First-principles data

rev-vdW-DF2 run on reaction Ti(N(CH3)2)2Cl2* → Ti(N(CH3)2)Cl2* + N(CH3)2* on Al-terminated γ-TiAl(110) precovered with 5.8 C2H5 per nm², 1.37 nm² surface supercell (remark: this method missed its lab check on clean surfaces' barriers; the surface itself rearranges; the layer rearranges into a higher form than its reference, and a lower one may exist; may include a further rebuilding of the surface; only an estimate, as no saddle converged) finished: activation barrier from the adsorbed reactant = 3.23 eV, energy of the transition state relative to the gas-phase reactant = 2.67 eV
RPBE//rev-vdW-DF2 run on the reaction CH3C(C)NCCHN* → CH3C(C)NC* + HCN* on Al/Co-terminated CoAl(110) precovered with 14.3 Al per nm², 0.91 nm² cell (remark: an adsorbed state may be short-lived; the barrier may be too high, as the path starts above the reactants' lowest state; the surface itself rearranges; the barrier may be too low, as DFT didn't follow the whole path) finished: activation barrier from the adsorbed reactant = 1.68 eV
rev-vdW-DF2 run on CH3CH2OH* → CH2CH2OH* + H* on Pt(111) (remark: this method missed its lab check) finished: activation barrier from the adsorbed reactant = 0.77 eV, energy of the transition state relative to the gas-phase reactant = 0.09 eV
RPBE//rev-vdW-DF2 run on the reaction SiH2I2* → SiH2I* + I* on Mo/Si-terminated tetragonal MoSi2(110) (remark: it probably has a faster way to split; further bonds break past the saddle) finished: activation barrier from the adsorbed reactant = 0.18 eV, energy of the transition state relative to the gas-phase reactant = -1.24 eV
RPBE//rev-vdW-DF2 run on step Ir(acac)3* → Ir(CH3C(O)CC(CH3)O)(acac)2* + H* on the (211) face of iridium precovered by 5.5 NH adsorbates per nm², 1.82 nm² cell, acac: acetylacetonate (remark: the layer rearranges into a higher form than its reference, and a lower one may exist; the search may have missed a lower arrangement of the layer; the reactant is unbound in this method, so this means little) finished: activation barrier from the adsorbed reactant = 0.81 eV
rev-vdW-DF2 run on Rh(CH2CHCH2)3(ads) → Rh(CH2CHCH2)2(CH2CHCH)(ads) + H(ads) on Rh(211) at a CH2CHCH2 precoverage of 2.2 nm⁻², 1.78 nm² surface supercell (remark: this method missed its lab check on clean surfaces' barriers) finished: activation barrier from the adsorbed reactant = 0.29 eV, energy of the transition state relative to the gas-phase reactant = -1.86 eV, energy of the transition state less that on the clean surface, both relative to the gas = 1.95 eV
rev-vdW-DF2 run on reaction Pt(CH3)2(CO)2* → Pt(CH3)(CO)2* + CH3* on Si-terminated PtSi(011) (axes b < a < c) precovered with 2.5 H per nm², 1.58 nm² surface supercell (remark: this method missed its lab check on clean surfaces' barriers; it may split as it lands) finished: activation barrier from the adsorbed reactant = 0.17 eV
r²SCAN+rVV10//rev-vdW-DF2 run on AlH2Cl(ads) → AlH2(ads) + Cl(ads) on Al-terminated Ni2Al3(10-11) (remark: the same calculation in rev-vdW-DF2 missed its lab check) finished: activation barrier from the adsorbed reactant = 0.13 eV, energy of the transition state relative to the gas-phase reactant = -2.35 eV
r²SCAN+rVV10//rev-vdW-DF2 run on the reaction Ni(tmeda)Cl2* → Ni(CH3N(CH2)CH2CH2N(CH3)CH3)Cl2* + H* on Al/Ni-terminated NiAl(110) precovered with 7.3 CH3 per nm², 1.64 nm² cell, tmeda: tetramethylethylenediamine (remark: the same calculation in rev-vdW-DF2 missed its lab check on clean surfaces' barriers; may be bound too weakly, as this method favours another spin; further bonds break past the saddle) finished: activation barrier from the adsorbed reactant = 1.44 eV, energy of the transition state less that on the clean surface, both relative to the gas = 0.61 eV
RPBE//rev-vdW-DF2 run on MoO2I2(ads) → MoO2I(ads) + I(ads) on Mo(110) at a CH3 precoverage of 7.1 nm⁻², 1.12 nm² surface supercell (remark: the barrier may be too high, as the path starts above the reactants' lowest state; the saddle has no imaginary mode on a rigid slab; DFT didn't follow the whole path) finished: activation barrier from the adsorbed reactant = 0.87 eV, energy of the transition state relative to the gas-phase reactant = 0.35 eV, energy of the transition state less that on the clean surface, both relative to the gas = 4.04 eV
optB88-vdW//rev-vdW-DF2 run on the reaction Ta(CH3)3(NH2)Cl2* → Ta(CH3)3Cl2* + NH2* on N-terminated ε-TaN(10-11) (remark: the same calculation in rev-vdW-DF2 missed its lab check; a bond is so stretched that an adsorbate may be little more than its pieces; a pose with a barely broken bond is lower; the barrier may be too low, as DFT didn't follow the whole path) finished: activation barrier from the adsorbed reactant = 0.11 eV
RPBE//rev-vdW-DF2 run on splitting of surface-bound SiH4 into surface-bound SiH3 and H on the Co/Si-terminated (100) face of CoSi already carrying 3.4 CO adsorbates per square nanometer, 1.17 nm² surface supercell (remark: it may split as it lands) finished: activation barrier from the adsorbed reactant = 0.23 eV
RPBE//rev-vdW-DF2 run on Al(CH3)3* → Al(CH3)2* + CH3* on the Al/Cu-terminated θ-CuAl2(101) surface (remark: it probably has a faster way to split) finished: activation barrier from the adsorbed reactant = 0.01 eV, energy of the transition state relative to the gas-phase reactant = -0.02 eV
r²SCAN+rVV10//rev-vdW-DF2 run on formation of SiN(CH3)2* and H* from adsorbed SiHN(CH3)2 on (010)-oriented ScSi with Sc/Si surface termination (Miller indices for c < a < b) (remark: the same calculation in rev-vdW-DF2 missed its lab check) finished: activation barrier from the adsorbed reactant = 0.49 eV
r²SCAN+rVV10//rev-vdW-DF2 run on elementary step SiH(CH3)3* → Si(CH3)3* + H* on F-covered Ru(0001) with 11.8 preadsorbed F atoms per nm², 1.02 nm² surface supercell (remark: the same calculation in rev-vdW-DF2 missed its lab check on clean surfaces' barriers; the barrier may be too high, as the path starts above the reactants' lowest state) finished: activation barrier from the adsorbed reactant = 0.89 eV
r²SCAN+rVV10//rev-vdW-DF2 run on RuCl4* dissociation to RuCl3* + Cl* on the Ru/Si termination of CsCl-type RuSi(110), H-precovered at 12.3 nm⁻², 0.97 nm² surface supercell (remark: the same calculation in rev-vdW-DF2 missed its lab check on clean surfaces' barriers; the surface itself rearranges; the layer rearranges into a higher form than its reference, and a lower one may exist; the saddle has no imaginary mode on a rigid slab; may be bound too weakly, as this method favours another spin) finished: activation barrier from the adsorbed reactant = 0.17 eV
rev-vdW-DF2 run on breakdown of Ru(CO)2 already adsorbed on Al/Ru-terminated RuAl(110) into Ru(CO)* and CO* (remark: this method missed its lab check) finished: activation barrier from the adsorbed reactant = 0.37 eV
r²SCAN+rVV10//rev-vdW-DF2 run on the reaction Hf(HCl)CpNCl* → HfCpNCl* + HCl* on Hf/N-terminated HfN(100) (remark: the same calculation in rev-vdW-DF2 missed its lab check; an earlier saddle may be higher; a reactant or product has no intact minimum) finished: activation barrier from the adsorbed reactant = 0.67 eV
r²SCAN+rVV10//rev-vdW-DF2 run on reaction CH3* → CH2* + H* on Si-terminated C54-TiSi2(111) precovered with 10.3 CH3 per nm², 1.36 nm² surface supercell (remark: the same calculation in rev-vdW-DF2 missed its lab check on clean surfaces' barriers; the surface itself rearranges; the layer rearranges into a lower form than its reference; the layer has a lower arrangement that the search missed; counts from the reactant's rearranged layer; may include a further rebuilding of the surface) finished: activation barrier from the adsorbed reactant = 0.97 eV
rev-vdW-DF2 run on dissociation of adsorbed Al(CH3)3 into adsorbed Al(CH3)2 and CH3 on the Al/Ir-terminated IrAl(110) surface bearing 9.8 F atoms per nm², 1.02 nm² surface supercell (remark: this method missed its lab check on clean surfaces' barriers; the surface itself rearranges; the layer rearranges into a higher form than its reference, and a lower one may exist; an adsorbed state may be short-lived; it may split as it lands; the layer has a lower arrangement that the search missed; the search may have missed a lower arrangement of the layer; may include a further rebuilding of the surface; an earlier saddle may be higher) finished: activation barrier from the adsorbed reactant = 0.15 eV
optB88-vdW//rev-vdW-DF2 run on reaction IrCl(CO)3* → IrCl(CO)2* + CO* on Si-terminated IrSi(011) (axes b < a < c) precovered with 7.6 Si per nm², 1.57 nm² surface supercell (remark: the same calculation in rev-vdW-DF2 missed its lab check on clean surfaces' barriers; an adsorbed state may be short-lived; it may split as it lands; only an estimate, as no saddle converged) finished: activation barrier from the adsorbed reactant = 0.58 eV
r²SCAN+rVV10//rev-vdW-DF2 run on CH2N* → CH2* + N* on the Ni/Si-terminated NiSi(010) surface (lattice parameters b < a < c) (remark: the same calculation in rev-vdW-DF2 missed its lab check) finished: activation barrier from the adsorbed reactant = 1.36 eV
RPBE//rev-vdW-DF2 run on reaction acac* → CH3C(O)CHC(CH2)O* + H* on Al/Cu-terminated η2-CuAl(001) (axes b < c < a), acac: acetylacetonate finished: activation barrier from the adsorbed reactant = 1.14 eV
RPBE//rev-vdW-DF2 run on dissociation of adsorbed H2 into 2 adsorbed H on Si-terminated TaSi2(10-12) precovered with Cl at 5.2 atoms/nm², 1.53 nm² surface supercell finished: activation barrier from the adsorbed reactant = 0.22 eV, reverse activation barrier from the separately adsorbed products = 0.63 eV, energy of the transition state relative to the gas-phase reactant = 0.23 eV
RPBE//rev-vdW-DF2 run on the reaction C2H2* → CHC* + H* on Co/Si-terminated CoSi2(110) finished: activation barrier from the adsorbed reactant = 1.91 eV, energy of the transition state relative to the gas-phase reactant = -0.10 eV
RPBE//rev-vdW-DF2 run on splitting of surface-bound AlH(CH3)2 into surface-bound Al(CH3)2 and H on the Al/Sc-terminated (111) face of Al3Sc already carrying 4.3 N(CH3)2 adsorbates per square nanometer, 1.16 nm² surface supercell finished: activation barrier from the adsorbed reactant = 0.41 eV, reverse activation barrier from the separately adsorbed products = 0.34 eV
RPBE//rev-vdW-DF2 run on WOF(ads) → WF(ads) + O(ads) on WSi2(112) (tetragonal, Si termination, F precoverage 9.6 nm⁻²), 1.24 nm² surface supercell (remark: the surface itself rearranges; the layer rearranges into a higher form than its reference, and a lower one may exist; the barrier may be too high, as the path starts above the reactants' lowest state; may include a further rebuilding of the surface) finished: activation barrier from the adsorbed reactant = 1.51 eV
optB88-vdW//rev-vdW-DF2 run on the reaction SiFN(CH3)2* → N(CH3)2* + SiF* on Si-terminated ZrSi2(021) (axes c < a < b) (remark: the same calculation in rev-vdW-DF2 missed its lab check) finished: activation barrier from the adsorbed reactant = 0.56 eV
RPBE//rev-vdW-DF2 run on reaction Ni(CH2CHCH2)(Cp)* → Ni(CH2CCH2)(Cp)* + H* on Ni-terminated δ-Ni2Si(100) (axes b < a < c) precovered with 22.9 Ni per nm², 1.05 nm² surface supercell (remark: an adsorbate's ring lies on the surface, and has nearly left its metal; an adsorbed state may be short-lived; the program warned about an electronic state) finished: activation barrier from the adsorbed reactant = 1.15 eV